* fcc Rh Σ27 (1 -4 1)/(-11 -4 5) asymmetric grain boundary (θ = 35.4°) with interstitial C, site no. 2 of 129 in order of increasing energy from a machine-learning potential, 1.09 solutes per nm²: DFT-r2SCAN (remark: not checked against measurements) segregation energy relative to the most stable bulk Rh site (negative = bound) -0.98 eV